Compound  Space group  Case  Theory  Remark  Result
2H-molybdenum ditelluride  -  Li$_{Mo}$  HSE06  -  ε(0/-) − E$_{v}$ 0.32 eV; E$_{c}$ − ε(0/-) 0.89 eV
bare Si(111), with adatoms and rest atoms (2×2)  -  surface Si atom (bonded to H and 3 Si; 1.1 Å below the adsorbate-free surface's top heavy atom) beside reacted H2S (split into SH (on Si) and H (on Si)), coverage 0.65 per nm²  r2SCAN+rVV10  the real surface's full reconstruction is left out; other products may be lower  Si-H bond distance 1.49 Å; d_Si-Si 2.34 Å
NH$_{3}$ adsorbed on Mo(321) in the presence of 1.2 preadsorbed ethylbenzene molecules per nm²  -  1.67 nm² cell, PhEt: ethylbenzene  rev-vdW-DF2  this method missed its lab check on clean surfaces; the clean surface's cell may differ in width  change in adsorbate binding energy from the clean surface (positive = weakened, negative = strengthened) 0.18 eV
Ti(0001) (clean surface)  -  C atom (in C5H14NSi; bonded to 2 H and N, and to 3 Ti of the surface) of reacted SiMe3(NMe2) (split into C5H14NSi (on Ti) and H (on Ti)), adsorption density 0.84 nm⁻²  r2SCAN ΔSCF on r2SCAN+rVV10 geometries  not checked against measurements; other products may be lower  core-level C 1s binding-energy shift (relative to C bonded to 3 H and N in gaseous SiMe3(NMe2), after adding the adsorbate-free surface's work function) -1.52 eV; initial-state contribution to ΔE$_{B}$(C 1s), referred to the vacuum level by adding the adsorbate-free slab's work function, relative to the C site with one N and 3 H neighbors in (CH3)3SiN(CH3)2(g) 1.90 eV; C 1s final-state shift relative to C bonded to 3 H and N in gas-phase DMATMS (vacuum-referenced by adding the adsorbate-free surface's work function) -3.42 eV
non-crystalline Ga$_{2}$O$_{3}$  -  O atom (neighbours Ga at 1.81 Å (which has 4 O), Ga at 1.87 Å (5 O), Ga at 2.01 Å (5 O); 2.74 Å from the defect) at an O vacancy with one H 2.1 Å away (charge 0; as H on metal; the missing O was bonded to 2 Ga; the metals nearest to the vacant site are Ga at 1.2 Å, Ga at 2.2 Å, Ga at 3.2 Å, Ga at 3.5 Å and Ga at 3.5 Å)  LAK on r2SCAN geometries  a learned potential made the glass; this form is never the stable one in HSE06  N$_{s}$↑ − N$_{s}$↓ in the atom's PAW sphere 0.004 electrons; n$_{p}$↑ − n$_{p}$↓ within the atomic PAW sphere 0.033 electrons
hexagonal La2O3  P-3m1  Ge on La's site next to a vacancy of O, charge 0, spin 1/2, on the O site with 4 La at a mean 2.39 Å, about Cs symmetry  DD-PBE0 on HSE06 geometries  this charge is never the stable one  combined contribution of all germanium atoms to the net spin magnetisation 0.52 electrons; combined contribution of all lanthanum atoms to the net spin magnetisation 0.20 electrons; combined contribution of all oxygen atoms to the net spin magnetisation 0.28 electrons
gallium arsenide  -  B$_{Ga}$–Ga$_{As}$, charge -1, spin 1/2, about Cs symmetry, nucleus: As with 4 Ga at 2.46 Å, 8.01 Å from the atom with the most spin, mean of 2 alike  HSE06  -  spin-up minus spin-down electron count in the atom's Voronoi cell 0.020 electrons; N$_{s}$↑ − N$_{s}$↓ in the atom's PAW sphere 0.001 electrons; N$_{p}$↑ − N$_{p}$↓ in the atom's PAW sphere 0.011 electrons
ordered Hf$_{0.5}$Zr$_{0.5}$O$_{2}$  Pc, no. 7  Ti$_{Hf}$–Y$_{Hf}$, polar orthorhombic phase, alternating Hf/Zr (001) layers, charge state -1  r2SCAN  such values missed their lab check  ΔE$_{B}$(O 1s) relative to the perfect crystal (initial state, mean of 2 atoms 3.0 Å from the defect centre) -0.32 eV; O 1s XPS binding energy shift from the pristine host (initial-state approximation, one atom 3.2 Å away from the defect center) -0.05 eV; O 1s XPS binding energy shift from the pristine host (initial-state approximation, one atom 3.7 Å away from the defect center) -0.06 eV; O 1s XPS binding energy shift from the pristine host (initial-state approximation, one atom 3.8 Å away from the defect center) -0.08 eV; initial-state O 1s core-level binding-energy shift relative to the perfect crystal (single atom 3.9 Å from the defect center, lower value of the 2 inequivalent sites at that distance) -0.36 eV; O 1s BE shift vs. defect-free bulk in the initial-state approximation (single atom 3.9 Å from the defect centre, higher-valued of 2 environments at this distance) -0.17 eV
Ge(100) 2×1 with each dimer OH-capped on one atom and H-capped on the other, the OH-capped atoms all on the same side of the row, and 0.8 F per nm² substituted for OH  -  reaction OH(surface) + HF(g) → F(surface) + H2O(g), periodic surface cell, 1.28 nm² in area  RPBE//r2SCAN+rVV10  r2SCAN+rVV10 missed its lab check on metals  mean energy of reaction for building up this coverage from zero -0.33 eV
the gas-phase abstraction Ni(tmeda)Cl2 + NH2 → Ni(CH3N(CH2)CH2CH2N(CH3)CH3)Cl2 + NH3  -  tmeda: tetramethylethylenediamine  PBE0-D3(BJ)//ωB97X-D3(BJ) (ωB97X-V for some structures)  the same calculation in ωB97M-V missed its lab check on activation energies; spin-contaminated  ΔH‡ (298 K, doublet path, vs. separated reactants) 26.3 kJ/mol
reaction HCOOH* → HCO* + OH* on Rh(111) precovered with 1.9 (MeCp) per nm²  -  slab area 1.57 × 10⁻¹⁴ cm² per cell  r2SCAN+rVV10//rev-vdW-DF2  the same calculation in rev-vdW-DF2 missed its lab check on clean surfaces' barriers; the slab's lower magnetic state isn't used  barrier height from the adsorbed reactant to the transition state 0.29 eV; reverse activation energy relative to the separately adsorbed products 0.65 eV
R3m-phase InGaZnO$_{4}$ doped on the Ga site at Se/(Se + Ga) = 11.1 at.% (1.4×10²¹ Se atoms/cm³)  -  layered Ga/Zn ordering, periodically repeated neutral impurities of C$_{s}$ symmetry, r2SCAN lattice of the pure host crystal, spin-orbit coupling not included  HSE06 on r2SCAN geometries  not checked against measurements; another form is close in energy, and other methods may prefer it  mean energy of the majority-spin Se p level in the conduction band (above the valence band edge) 5.64 eV; bottom of the majority-spin Se p level in the conduction band (above the valence band edge) 5.57 eV; top of the majority-spin Se p level in the conduction band (above the valence band edge) 5.67 eV; filling of the majority-spin Se p level in the conduction band 0.0 %; share on Se of the majority-spin Se p level in the conduction band 40 %
4H-SiC(0001), with one OH on each top Si atom  -  ordered monolayer of the silanetriol C11H24O3Si (O-H* + R-Si(OH)3 → O-Si(OH)2R* + H2O, R = undec-10-enyl)  optB88-vdW on rev-vdW-DF2 geometries  this kind of calculation missed its lab check; on the hexagonally stacked one of this polytype's two terraces; the silanes aren't cross-linked  SAM packing density with the lowest energy per adsorbate (3.49 vs 4.07 vs 4.88) 4.07 molecules/nm²
amorphous Ga-Zn-O with Ga:Zn = 5:1  -  O atom (bonded to 3 Ga; 3.11 Å from the defect) at an O vacancy holding two H (charge +2; as one H on metal and a hydroxyl; the missing O was bonded to 3 Ga; nearest metals Ga at 1.8 Å, Ga at 2.0 Å, Ga at 2.2 Å, Ga at 3.1 Å and Zn at 3.6 Å)  r2SCAN  such values missed their lab check; a learned potential made the glass  nuclear quadrupole coupling constant C_Q of ¹⁷O 4.08 MHz; η (EFG) 0.78
wurtzite AlN  P63mc  vacancy of Al next to a vacancy of N, net spin 1 μB at charge -1 and 0 μB at charge -2  r2SCAN  this method missed its lab check  ε(-/2-) − E$_{v}$ 2.03 eV; E$_{c}$ − ε(-/2-) 2.87 eV
Ge-O bond breaking by HF$_{2}$⁻(aq) in GeO$_{2}$ modeled as a GeF$_{3}$-OGe(OH)$_{3}$ cluster  -  explicit solvation by 3 further H2O, 1 mol dm⁻³ etchant, by an associative mechanism  ωB97M-V/SMD//B3LYP-D4  this method missed its lab check  gas-phase ΔE$_{el}$ part of the activation Gibbs energy at 25 °C -39.1 kJ/mol; ΔΔG‡_solv (continuum model, 25 °C) 101.5 kJ/mol; zero-point correction to the Gibbs free energy barrier at 25 °C -6.5 kJ/mol; thermal contribution to the activation enthalpy (excluding zero-point energy) at 25 °C -1.6 kJ/mol; entropy term (-TΔS) of the free energy barrier at 25 °C 1.0 kJ/mol